DFT results

a-InGaZnO4 at a low density of 5.24 g/cm³, Zn atom (bonded to 4 O at 1.91 to 2.04 Å), defect-free, quenched sample 7
functional: r2SCAN meta-GGA
remark: such values missed their lab check; a learned potential made the glass
zinc-67 quadrupolar coupling C_Q: 21.1 MHz
asymmetry ηQ of the quadrupole coupling tensor: 0.31

a-In-Zn-O (cation ratio In:Zn = 1:3), Zn atom (neighbours O at 1.92, 1.93 and 2.02 Å; H at 1.60 Å; nearest metal Zn at 2.64 Å; 1.6 Å from the defect) at an O vacancy holding two H (charge +2; as one H on metal and a hydroxyl; the missing O was bonded to 2 In and 2 Zn; nearest metals Zn at 1.8 Å, Zn at 2.3 Å, In at 2.5 Å, In at 2.6 Å and Zn at 2.8 Å)
functional: HSE06 on r2SCAN geometries
remark: such values missed their lab check; a learned potential made the glass
zinc-67 quadrupolar coupling C_Q: 15.4 MHz
asymmetry ηQ of the quadrupole coupling tensor: 0.76